Calculated properties

* Ga11RuSe30 [P1], (010) surface plane: r2SCAN+rVV10 surface energy 0.16 J/m2
* Cu2ZrSn [Fm-3m], (331) surface plane: r2SCAN (remark: perhaps lowered by a distortion) surface energy 0.94 J/m2